Simulation summary

formula; space group; theory; result
Fe₂YSiP; I4mm, tetragonal; r²SCAN with spin–orbit coupling; "magnetic anisotropy constant 0.37 MJ/m³; magnetic anisotropy energy 0.085 meV per magnetic atom"
RhMnSbO₆; C2/c, monoclinic; r²SCAN+U; "electrons per atom (filled shells, Mn 3d) 4.9; band centre from the Fermi level (filled shells, Mn 3d) -3.97 eV; electrons per atom (filled shells, Rh 4d) 7.0; band centre from the Fermi level (filled shells, Rh 4d) -3.32 eV; electrons per atom (filled shells, Sb 5s) 0.7; band centre from the Fermi level (filled shells, Sb 5s) -8.70 eV"